Calculated properties

| compound | system | functional | remark | E_B(O 1s) (adsorbate-free surface E_vac = 0, calibrated to one experimental line) [eV] | XPS chemical shift of O 1s from the substrate component [eV] |
|---|---|---|---|---|---|
| low-cristobalite SiO2 (101) facet terminated by single silanols at 4.9/nm² | surface O atom (bonded to H and Si, and to In of the adsorbate; level with the adsorbate-free surface's top heavy atom) beside the adsorbed product of the step O-InMe2* + O3 → O-InMe(OOOMe)* (earlier: InMe3 binds at O-H and loses Me as CH4), coverage 0.61 per nm² | HSE06 ΔSCF on r2SCAN+rVV10 geometries | its lab check passed, but had no case like this; the product may have lower forms | 539.42 | 1.47 |